Calculated properties

When anatase HfO<sub>2</sub> in No. 141 is calculated with MACE-MPA-0 (machine-learned potential), the energy relative to the Pca21 phase is -19.95 meV atom⁻¹.